{"formula": "the reaction NH3* → NH2* + H* on Ru(0001) precovered with 11.8 F per nm²", "case": "1.02 nm² cell", "xc": "r2SCAN+rVV10//rev-vdW-DF2", "remark": "the same calculation in rev-vdW-DF2 missed its lab check on clean surfaces' barriers; the barrier may be too high, as the path starts above the reactants' lowest state", "activation barrier from the adsorbed reactant [eV]": 2.45, "reverse activation barrier from the separately adsorbed products [eV]": 0.79, "energy of the transition state relative to the gas-phase reactant [eV]": 0.24, "energy of the transition state less that on the clean surface, both relative to the gas [eV]": 0.30}
{"formula": "MoO2Br2* dissociation to MoO2Br* + Br* on C2H5/Mo(110) with 3.6 C2H5 species/nm²", "case": "in-plane cell area 1.12 nm²", "xc": "optB88-vdW//rev-vdW-DF2", "remark": "the same calculation in rev-vdW-DF2 missed its lab check on clean surfaces' barriers; the layer rearranges into a higher form than its reference, and a lower one may exist; the saddle has no imaginary mode on a rigid slab", "activation barrier from the adsorbed reactant [eV]": 0.40}
{"formula": "Rh(211) surface step H2O(a) → OH(a) + H(a) (1.7 MeCp/nm² preadsorbed)", "case": "in-plane cell area 1.78 nm²", "xc": "RPBE//rev-vdW-DF2", "remark": "the layer rearranges into a lower form than its reference; the layer has a lower arrangement that the search missed; counts from the reactant's rearranged layer", "activation barrier from the adsorbed reactant [eV]": 0.81}
{"formula": "reaction Si2H6* → 2 SiH3* on Si-terminated CoSi2(111) precovered with 0.7 iPr-dad per nm²", "case": "1.49 nm² cell, iPr-dad: 1,4-diisopropyl-1,4-diazabutadiene", "xc": "rev-vdW-DF2", "remark": "this method missed its lab check on clean surfaces' barriers", "activation barrier from the adsorbed reactant [eV]": 0.79, "reverse activation barrier from the separately adsorbed products [eV]": 2.39, "energy of the transition state relative to the gas-phase reactant [eV]": 0.32}
{"formula": "the reaction Ta(N(CH3)2)5* → Ta(N(CH3)2)4* + N(CH3)2* on N-terminated ε-TaN(10-11)", "xc": "optB88-vdW//rev-vdW-DF2", "remark": "the same calculation in rev-vdW-DF2 missed its lab check", "activation barrier from the adsorbed reactant [eV]": 0.16, "energy of the transition state relative to the gas-phase reactant [eV]": -2.68}
{"formula": "formation of cyclo[CCCH2CH2CCHCH2CH]* and H* from cyclo[CCH2CH2CCHCH2CHCH]* on the Ir(100) facet", "xc": "rev-vdW-DF2", "remark": "this method missed its lab check", "activation barrier from the adsorbed reactant [eV]": 0.17}
{"formula": "SiH2CH3(a) → CH3(a) + SiH2(a), Ti5Si3(0001), Si/Ti termination", "xc": "rev-vdW-DF2", "remark": "this method missed its lab check; the program warned about an electronic state", "activation barrier from the adsorbed reactant [eV]": 1.48}
{"formula": "reaction Al(CH3CH(CH2)CH3)3* → Al(CH3CH(CH2)CH3)2* + CH3CH(CH2)CH3* on Al/Ni-terminated NiAl(110) precovered with 1.8 dmap per nm²", "case": "1.64 nm² cell, dmap: 1-dimethylamino-2-propoxide", "xc": "optB88-vdW//rev-vdW-DF2", "remark": "the same calculation in rev-vdW-DF2 missed its lab check on clean surfaces' barriers; the layer rearranges into a higher form than its reference, and a lower one may exist; the search may have missed a lower arrangement of the layer", "activation barrier from the adsorbed reactant [eV]": 0.58}
{"formula": "the reaction Ti(C6H6)2* → Ti(cyclo[CCHCHCHCHCH])(C6H6)* + H* on Si-terminated C54-TiSi2(111) precovered with 1.7 C6H6 per nm²", "case": "1.82 nm² cell", "xc": "r2SCAN+rVV10//rev-vdW-DF2", "remark": "the same calculation in rev-vdW-DF2 missed its lab check on clean surfaces' barriers; the barrier may be too low, as DFT didn't follow the whole path", "activation barrier from the adsorbed reactant [eV]": 0.58}
{"formula": "loss of one H atom from adsorbed CHNH to the Al/Ru-terminated RuAl(110) surface, leaving CNH* and H*", "xc": "r2SCAN+rVV10//rev-vdW-DF2", "remark": "the same calculation in rev-vdW-DF2 missed its lab check; the slab's lower magnetic state isn't used", "activation barrier from the adsorbed reactant [eV]": 0.76}
{"formula": "reaction Ni(iPr-dad)2* → Ni(iPr-dad)* + iPr-dad* on Ni/Si-terminated NiSi(111) precovered with 2.6 Si per nm²", "case": "1.54 nm² cell, iPr-dad: 1,4-diisopropyl-1,4-diazabutadiene", "xc": "RPBE//rev-vdW-DF2", "remark": "the saddle has no imaginary mode on a rigid slab; the surface itself rearranges; DFT didn't follow the whole path; the reactant is unbound in this method, so this means little", "activation barrier from the adsorbed reactant [eV]": 0.70}
{"formula": "reaction H2* → 2 H* on Ni-terminated δ-Ni2Si(100) (axes b < a < c) precovered with 5.7 SiCl per nm²", "case": "in-plane cell area 1.05 nm²", "xc": "r2SCAN+rVV10//rev-vdW-DF2", "remark": "the same calculation in rev-vdW-DF2 missed its lab check on clean surfaces' barriers", "activation barrier from the adsorbed reactant [eV]": 0.14, "reverse activation barrier from the separately adsorbed products [eV]": 0.35, "energy of the transition state relative to the gas-phase reactant [eV]": -0.28, "energy of the transition state less that on the clean surface, both relative to the gas [eV]": 0.03}
{"formula": "reaction cyclo[CH2CH2CH2CHCHCH]* → chd* + H* on Si-terminated hexagonal MoSi2(10-11)", "case": "chd: 1,3-cyclohexadiene", "xc": "r2SCAN+rVV10//rev-vdW-DF2", "remark": "the same calculation in rev-vdW-DF2 missed its lab check", "activation barrier from the adsorbed reactant [eV]": 0.91}
{"formula": "the reaction Al(CH3)2(Cp)* → Al(CH3)(Cp)* + CH3* on Al/Cu-terminated η2-CuAl(001) (axes b < c < a)", "xc": "r2SCAN+rVV10//rev-vdW-DF2", "remark": "the same calculation in rev-vdW-DF2 missed its lab check; the top lies below the separated reactants or products", "activation barrier from the adsorbed reactant [eV]": 0.08, "energy of the transition state relative to the gas-phase reactant [eV]": -1.61}
{"formula": "bond scission in CHC* yielding C2* + H* on Si-terminated NbSi2(10-12) after adsorption of an additional 11.7 Si atoms nm⁻²", "case": "in-plane cell area 1.53 nm²", "xc": "RPBE//rev-vdW-DF2", "remark": "the surface itself rearranges; the layer has a lower arrangement that the search missed; the barrier may be too high, as the path starts above the reactants' lowest state; a lower path, on which other bonds change too, may exist", "activation barrier from the adsorbed reactant [eV]": 1.88}